Simulation summary

[HSE] orthorhombic In2Al3As4Sb in Imm2, #44: calculated minimum direct energy gap = 1.256 eV
[r²SCAN] Ca4Ag3Ge in R-3m: DOS near EF (about ±0.2 eV) = 0.417 states/eV per atom
[r²SCAN] rhombohedral Sr2PtHg in R3m, #160: density ρ = 6.516 g cm⁻³, average nearest-neighbor distance = 3.011 Å, unit-cell edge length a = 4.711 Å, lattice constant c = 22.71 Å, mean distance between the mercury site and the 3 closest atoms = 2.720 Å
[LDA] cubic tungsten trisulphide (WS3) in Pm-3m, #221, under uniaxial strain of +0.5% in the [111] direction (remark: doubtful: the k-mesh, or the interpolation on it, may be too coarse): volume = 24.7 Å3/atom